| Crystal | Symmetry | Method | Result |
|---|---|---|---|
| BiScO3 | R3c | r2SCAN meta-GGA | net spin moment 0.0 μB/atom |
| Cu2GaBSe4 | I-4 | HSE06 hybrid DFT | calculated bandgap energy 2.2 eV |
| Mg2TiIr3 (10-10) | P-3m1 | r2SCAN meta-GGA | surface energy σ 2.3 J m-2 |
| melilite-type Ba2ZnGe2O7 | - | DD-r2SCANH with spin-orbit coupling | calculated bandgap energy 6.8 eV |
| CuZn2GaTe4 | I-42m | r2SCAN+rVV10 | proportion of the equilibrium crystal habit covered by {001} faces 2.3 % |
| Ba2F5 (0 1 0) | Ibam | r2SCAN+rVV10 | surface energy σ 0.5 J m-2 |
| V4W3Al | R3m | r2SCAN meta-GGA | K_0 205 GPa |
| TaV2C | Cmcm | r2SCAN, for its lowest face | surface energy 2.81 J m-2; work function 4.35 eV |